First-principles data

amorphous oxide of Ga and Zn in the atomic ratio 1:1, O atom (bonded to 1 Ga and 2 Zn; 3.39 Å from the defect) at interstitial H (charge -1; as a hydroxyl; nearest metals Zn at 2.6 Å, Ga at 2.6 Å, Zn at 2.7 Å, Zn at 2.8 Å and Ga at 2.9 Å) by LAK on r2SCAN geometries (remark: such values missed their lab check; a learned potential made the glass; metals trap two of the electrons) -> ¹⁷O QCC (C_Q) 3.99 MHz
Si(CH₃)(OH)₂–OSiH₃ + H₃PO₄ (aqueous Si–O cleavage, low-k organosilicate cluster model), no extra explicit H2O, [etchant] = 1 M, direct route, no adduct by ωB97M-V/SMD//B3LYP-D4 (remark: this method missed its lab check) -> ΔG(separated reactants → reactant complex) at 25 °C 9.6 kJ mol⁻¹, Gibbs free energy of the TS relative to separated reactants, Si-O formation with Si-O cleavage and H transfer, at 25 °C 99.0 kJ mol⁻¹, Gibbs energy ΔG of the post-reactive complex relative to the reactants at infinite separation (25 °C) 18.5 kJ mol⁻¹
Pca2₁ HfO₂ with Mg on 6.25% and Nb on 12.5% of the cation sites, at zero stress, single quasirandom Hf₂₆Nb₄Mg₂O₆₄ supercell without domain walls, tensor axes: 1 long axis, 3 along P (P = 0 in fluorite) by DFT (r2SCAN) (remark: not checked against measurements) -> elastic tensor component C44 88 GPa, elastic tensor component C55 80 GPa, elastic tensor component C66 123 GPa
hexagonal NNb in P-6m2, hexagonal, Mn diffusion via vacancies, substitutional on the N site, paired with V_N by DFT (r2SCAN) (remark: this method missed its lab check; an upper bound; a lower path may be missing) -> activation energy for diffusion with a frozen-in vacancy concentration 2.91 eV
monoclinic HfO₂ in P2₁/c, monoclinic, Al-W pair (Al_{Hf}–W_{Hf}), Q = -1, S = 1, ~C1 by DD-PBE0 on HSE06 geometries -> net unpaired spin on all aluminum atoms combined 0.01 electrons, net unpaired spin on all hafnium atoms combined 0.06 electrons, net unpaired spin on all oxygen atoms combined 0.43 electrons, net unpaired spin on all tungsten atoms combined 1.51 electrons
bare Ge(100), with buckled dimers (p(2×2)), band of the antisymmetric C-H stretch of CH3 bonded to N (the higher in wavenumber of 2 such; 11 modes per cell) at the reacting site after the step Hf(NMe2)4 → Hf(NMe2)3* + NMe2*, 1.3 nm² cell by rev-vdW-DF2 (remark: the product may have lower forms) -> bond length averaged over the stretching bonds 1.104 angstrom
interstitial H near the interface of SiO2 on 4H-SiC(11-20), 4.3 Å into the amorphous SiO2 from interface 1, bonded to 1 O at charge +1, bonded to 1 Si at charge -1 by TASK (remark: one site in one model; not converged with the cell's size; the same calculation in HSE06 missed its lab check) -> thermodynamic transition level ε(+1/-1) relative to the 4H-SiC valence band maximum 2.04 eV
rearranged surface-fluorinated wz-ZnO(10-10) slab bearing F, with a further 2 F substituted for each of 2.2 O atoms per nm², simulation cell with a 1.34 nm² cross-section parallel to the surface by r2SCAN+rVV10 (remark: a rebuilt layer, which a real surface needn't reach) -> N_broken (back bonds, per cell) 11
amorphous oxide with a metal composition of In:Ga:Zn = 2:1:3, In atom (with a share of the trapped electrons; neighbours O at 2.10, 2.16, 2.18 and 2.20 Å; nearest metal Zn at 3.10 Å; 1.94 Å from the defect) at an O vacancy (charge 0; the missing O was bonded to 3 In and 1 Zn; nearest metals Zn at 1.9 Å, In at 1.9 Å, In at 2.1 Å, In at 2.3 Å and Ga at 3.3 Å) by r2SCAN ΔSCF (remark: not checked against measurements; a learned potential made the glass) -> In 3d BE shift vs. mean In BE of the defect-free film -0.35 eV
Cl-passivated Si(001)-(2×1) with one C atom immediately below the reaction site, reaction SiCl2(g) + Cl* → SiCl3* (insertion in a surface bond) at a surface Si atom, cell cross-section 2.36 nm² parallel to the surface by RPBE//r2SCAN+rVV10 (remark: not checked against measurements) -> ΔE‡ (largest minimum-to-saddle-point energy rise) 0.99 eV, transition-state energy relative to the separated reactants 1.16 eV, reverse reaction barrier, largest minimum-to-saddle-point rise 1.18 eV
1L-GaSe on polar 1L-CuBiP₂Se₆, cells: √3×√3 on 1×1, rotation: 30°, strained to fit: polar layer, its dipole: toward GaSe, its contact side: with Cu by r2SCAN+rVV10 (remark: not checked against measurements) -> energy per unit area required to separate the layers 15.78 meV/Å², van der Waals gap (distance between facing atomic planes) 3.280 angstrom, electrostatic potential jump across the slab, top minus bottom vacuum 0.257 V, areal density of electrons transferred from the polar layer to GaSe 1.04 ×10¹² cm⁻²
Ru(dmbd)(CO)₃* → Ru(CO)₃* + dmbd* step on a ruthenium(0001) surface precovered with 7.5 CO per nm², 1.59 nm² cell, dmbd: 2,3-dimethylbutadiene by harmonic transition-state theory on r2SCAN+rVV10//rev-vdW-DF2 (remark: the same calculation in rev-vdW-DF2 missed its lab check on clean surfaces' barriers; DFT didn't follow the whole path; an earlier saddle may be higher; may be too fast, as any rise to the separated fragments isn't counted) -> lg(k_fwd/s⁻¹) at 200 °C -9.4, lg(k_fwd/s⁻¹) at 300 °C -5.6, lg(k_fwd/s⁻¹) at 400 °C -3.0, log10 of the reactive sticking probability at 300 °C, assuming no blocking by the layer 0.0